bilayer α-In<sub>2</sub>Se<sub>3</sub>-type In<sub>2</sub>S<sub>3</sub> with both fourfold sides at the interface, sliding from AcBbA BcCaB to AcBbA CaAbC stacking, out-of-plane pressure of 1 GPa, stacking labeled bottom to top, anions in uppercase | HSE06-D3(BJ) on r2SCAN+rVV10 geometries (remark: not checked against measurements; a layer's own planes slip at some shifts, so it may keep its form only by symmetry) | change in the electrostatic potential step (top vacuum minus bottom vacuum): -55.6 mV | switchable 2D polarisation (half the magnitude of the change in vertical dipole per unit area): 0.246 pC/m